{"compound": "SnTe2S6", "space_group": "C2/m", "method": "HSE", "theoretical Eg (monolayer) [eV]": 1.39}
{"compound": "EuH2NO5", "space_group": "P21", "method": "r2SCAN+rVV10", "theoretical Eg (monolayer) [eV]": 0.64, "theoretical monolayer direct band gap [eV]": 0.65}
{"compound": "ClIOPa", "space_group": "R3m", "method": "r2SCAN+rVV10", "theoretical Eg (monolayer) [eV]": 0.00, "theoretical monolayer band gap in one spin channel [eV]": 2.09}
{"compound": "BrHIU", "space_group": "R3m", "method": "HSE", "theoretical Eg (monolayer) [eV]": 2.22}